Computed values

PBEsol run on diffusion of the Al self-interstitial along the Σ5 (310)[001] symmetric tilt grain boundary in θ-CuAl2 (remark: not checked against measurements; the defect's lowest form includes an antisite, and might come apart) finished: defect formation energy at the boundary minus that of the same defect in bulk CuAl2 = -0.98 eV